{"formula": "Mo at the coincidence-site interface formed by Rh(111) and wurtzite-type AlN(000-1) with N termination", "case": "most stable site, one solute atom per 0.75 nm², matched at 4:3 surface cells, rotated by 30°, AlN strained by -0.1% and -0.1%", "xc": "DFT-r2SCAN", "remark": "an idealized interface, with no sites tried inside the AlN", "nearest Rh neighbor distance of the Mo solute [Å]": 2.57, "Mo solute charge from Bader analysis [e]": 1.11, "Hirshfeld magnetic moment on the Mo solute atom [Bohr magnetons]": 0.00, "Voronoi cell volume of the Mo solute [Å3]": 13.4}